Computed values

At the DFT-r2SCAN level, monoclinic V2CrPt8 (space group C2/m) shows a magnetization M of 0.0 μ_B/atom.

At the r²SCAN+U+rVV10 level, monoclinic RbAgCoBr5 (space group C2/c) shows a magnetization M of 0.0 μ_B/atom.

At the DFT-r2SCAN level, cubic TiVMnCo (space group F-43m) shows a magnetization M of 0.3 μ_B/atom.

At the DFT-r2SCAN level, tetragonal MnNi6Rh (space group P4/mmm) shows a magnetization M of 1.2 μ_B/atom.

According to DFT-r2SCAN, cubic MnNi4In (space group F-43m) has a magnetization M of 0.9 μ_B/atom.

At the r²SCAN+U level, monoclinic Ba3Cu2PuO9 (space group C2/m) shows a magnetization M of 0.0 μ_B/atom.

According to r²SCAN+U, tetragonal Ba2NiF6 (space group I4/mmm) has a magnetization M of 0.0 μ_B/atom.

According to DFT-r2SCAN, Hf2VS4 (space group C2/m) has a magnetization M of 0.0 μ_B/atom.

At the DFT-r2SCAN level, CoRhIO6 (space group P-31c) shows a magnetization M of 0.0 μ_B/atom.

According to DFT-r2SCAN, tetragonal CrMn3Rh12 (space group P4/mmm) has a magnetization M of 0.1 μ_B/atom.

According to r²SCAN+rVV10, monoclinic KTl2NpBr6 (space group P21/c) has a magnetization M of 0.4 μ_B/atom.

According to DFT-r2SCAN, tetragonal Ti4MoTe4 (space group I4/m) has a magnetization M of 0.0 μ_B/atom.